First-principles data

Calculations on tetragonal KLiTe (P4/nmm) with DFT-r2SCAN yield a density of 3.20 g cm⁻³, an energy above the convex hull of competing phases of -57 meV atom⁻¹ and a cohesion energy of 2.83 eV/atom.
Calculations on LiZnSb (F-43m) with r2SCAN+rVV10 yield a density of 5.35 g cm⁻³ and a cohesion energy of 2.47 eV/atom. In experiments on LiZnSb (GaGeLi type, P63mc), the density is 5.222 g/cm³.
Calculations on rhombohedral NaLuO2 (R-3m) with DFT-r2SCAN yield a density of 7.31 g cm⁻³, an energy above the convex hull of competing phases of -141 meV atom⁻¹ and a cohesion energy of 5.83 eV/atom.
Calculations on hexagonal WRh3 (P63/mmc) with DFT-r2SCAN yield a density of 14.57 g cm⁻³, an energy above the convex hull of competing phases of -46 meV atom⁻¹, a cohesion energy of 6.34 eV/atom and an electronic DOS g(EF) of 0.75 per eV per atom.
With DFT-r2SCAN, we obtain for LiBeAs (P4/nmm) a density of 3.47 g cm⁻³, an energy above the convex hull of competing phases of -122 meV atom⁻¹ and a cohesion energy of 3.33 eV/atom. As measured, it has a density of 3.41 g/cm³ (ZrSiS type, single crystal).
Calculations on tetragonal NaLiS (P4/nmm) with DFT-PBEsol yield a density of 1.99 g cm⁻³.
Calculations on Ru2NbAl (Fm-3m) with DFT-r2SCAN yield a density of 9.18 g cm⁻³, an energy above the convex hull of competing phases of -185 meV atom⁻¹, a cohesion energy of 6.40 eV/atom and an electronic DOS g(EF) of 0.04 per eV per atom.
With DFT-r2SCAN, we obtain for löllingite (iron diarsenide) a density of 7.59 g cm⁻³, an energy above the convex hull of competing phases of -43 meV atom⁻¹ and a cohesion energy of 3.60 eV/atom. In experiments on FeAs2 (Pnnm), the density is 7.4 g/cm³ (loellingite).
Calculations on BaPtIn3 (I4mm) with DFT-r2SCAN yield a density of 8.32 g cm⁻³, an energy above the convex hull of competing phases of 10 meV atom⁻¹, a cohesion energy of 3.67 eV/atom and an electronic DOS g(EF) of 0.49 per eV per atom.
With r2SCAN+rVV10, we obtain for cubic potassium fluorosilicate a density of 2.93 g cm⁻³, an energy above the convex hull of competing phases of 5 meV atom⁻¹ and a cohesion energy of 4.79 eV/atom. When it is measured, the density is 2.665 g/cm³ (hieratite).
Calculations on L21 Ni2HfAl with DFT-PBEsol yield a density of 9.82 g cm⁻³ and an electronic DOS g(EF) of 0.70 per eV per atom.
With r2SCAN+rVV10, we obtain for orthorhombic CsAg2TaSe4 (Ama2) a density of 5.73 g cm⁻³ and a cohesion energy of 4.08 eV/atom.